amorphous Si3N4 bearing 4.3 NH2 and 4.3 NH nm⁻² compared with amorphous SiO2 bearing 4.1 OH nm⁻², initial uptake of tetrakis(ethylmethylamido)hafnium with no inhibitor, precursor pressure at the surface 10 Pa
functional: transition-state theory on optB88-vdW//r²SCAN+rVV10 (no better than guessing on published processes)
remark: r2SCAN+rVV10 missed its lab check on sticking probabilities; first steps on ideal surfaces, not a film's selectivity; one patch of a glass that a learned potential made; the slab has a lower form; this approach missed its lab check on selectivity; uptake on SiO2 may be too high
lg of the rate of uptake on Si3N4 divided by the rate of uptake on SiO2, T = 150 °C: 0.0
lg of the rate of uptake on Si3N4 divided by the rate of uptake on SiO2, T = 250 °C: -0.3
lg of the rate of uptake on Si3N4 divided by the rate of uptake on SiO2, T = 350 °C: -1.3